Ge2SSe (space group Pmn21), +1.6% biaxial strain in the (010) plane, other dimensions held; r²SCAN+rVV10; mean distance to the nearest neighbour: 2.487 Å; shortest distance from S to its first shell of neighbours: 2.420 Å; longest distance from S to its first shell of neighbours: 2.468 Å
actinium oxide (space group P3̄m1, no. 164), (0001) in-plane biaxial strain of -3%, no out-of-plane cell relaxation; HSE06; mean distance to the nearest neighbour: 2.468 Å; shortest distance from O to its first shell of neighbours: 2.396 Å; longest distance from O to its first shell of neighbours: 2.755 Å
orthorhombic tungsten diphosphide, +2.4% shear deformation between [100] and [001]; r²SCAN; mean distance to the nearest neighbour: 2.259 Å; shortest distance from P to its first shell of neighbours: 2.152 Å; longest distance from P to its first shell of neighbours: 2.152 Å
Be2 Cd1 S3 (space group Cc, no. 9), fixed MgBe₂S₃ cell; HSE06; mean distance to the nearest neighbour: 2.143 Å; mean distance from the Cd site to its 4 nearest neighbours: 2.482 Å
Br2 I1 Sc1 (space group C2/m, no. 12), (001) in-plane biaxial strain of +2.4%, no out-of-plane cell relaxation; HSE06+D3; mean distance to the nearest neighbour: 2.723 Å; shortest distance from I to its first shell of neighbours: 2.897 Å; longest distance from I to its first shell of neighbours: 2.897 Å
Ag7Al (space group Fmmm), +1.5% shear strain between [010] and [100]; r²SCAN; mean distance to the nearest neighbour: 2.828 Å; shortest distance from Al to its first shell of neighbours: 2.811 Å; longest distance from Al to its first shell of neighbours: 2.894 Å
CuAuSn (space group I4/mmm), +3% biaxial strain in the (001) plane, other dimensions held; r²SCAN; mean distance to the nearest neighbour: 2.721 Å; shortest distance from Cu to its first shell of neighbours: 2.682 Å; longest distance from Cu to its first shell of neighbours: 3.001 Å
RuIr4Si5 (space group Cmmm), on the lattice of RuCo4Si5; GGA-PBEsol; mean distance to the nearest neighbour: 2.399 Å; mean distance from the Ir site to its 14 nearest neighbours: 2.583 Å
Al1 Ca1 Pt2 Sn1 (space group P4/nmm, no. 129), under uniaxial strain of +2% in the [110] direction, other dimensions fixed; r²SCAN; mean distance to the nearest neighbour: 2.739 Å; shortest distance from Ca to its first shell of neighbours: 3.270 Å; longest distance from Ca to its first shell of neighbours: 3.668 Å
strontium mononitride (space group C2/m, no. 12), +4.5% shear deformation between [100] and [010]; r²SCAN; mean distance to the nearest neighbour: 2.224 Å; shortest distance from N to its first shell of neighbours: 1.219 Å; longest distance from N to its first shell of neighbours: 2.637 Å
Fe7Ni (space group Pmmm), -2.25% biaxial strain in the (001) plane, other dimensions held; r²SCAN; mean distance to the nearest neighbour: 2.419 Å; shortest distance from Ni to its first shell of neighbours: 2.419 Å; longest distance from Ni to its first shell of neighbours: 2.453 Å
CrPt5 (space group P4/mmm), +1% biaxial strain in the (001) plane, other dimensions held; GGA-PBEsol; mean distance to the nearest neighbour: 2.675 Å; shortest distance from Pt to its first shell of neighbours: 2.617 Å; longest distance from Pt to its first shell of neighbours: 2.849 Å
Au1 Rh1 V1 (space group I4mm, no. 107); r²SCAN; mean distance to the nearest neighbour: 2.588 Å; lattice constant a: 3.205 Å; mean distance from the V site to its 14 nearest neighbours: 2.858 Å
scheelite-type BaWO4 (space group I41/a), +2% biaxial strain in the (100) plane, other dimensions held; HSE06; mean distance to the nearest neighbour: 1.954 Å; shortest distance from O to its first shell of neighbours: 1.785 Å; longest distance from O to its first shell of neighbours: 1.786 Å
PdZnO2 (space group R-3m), +5.4% shear strain between [1-100] and [0001]; r²SCAN; mean distance to the nearest neighbour: 1.951 Å; shortest distance from O to its first shell of neighbours: 1.928 Å; longest distance from O to its first shell of neighbours: 2.065 Å
Ag1 Na1 Se1 (space group Cmme, no. 67), fixed NaAgS cell; GGA-PBEsol; mean distance to the nearest neighbour: 2.515 Å; mean distance from the Se site to its 2 nearest neighbours: 2.409 Å